First-principles data

Y₂Rh₂In(0 1 0) surface (space group Immm), 5.8 Å film | vdW-DF3-opt1 | work function 4.0 eV
Tc₂P₃, film with its surfaces parallel to the (100) planes, about 10 Å thick, with Sb for the outermost P | DFT (PBEsol) | mean distance to the nearest neighbour 2.392 Å | height between the outermost atoms 9.886 Å | distance from a replaced site to the nearest atom of the rest of the film 2.729 Å
Zr2FeIn (space group P4/mmm), (110) surface, 4.4 Å film | DFT (PBEsol) | spin polarisation near the Fermi level -2.47 %
MgIrAgIn(1 1 0) surface (space group F-43m), 6.8 Å film | PET-OMAD-S (machine-learned potential) | surface energy 1.1 J/m²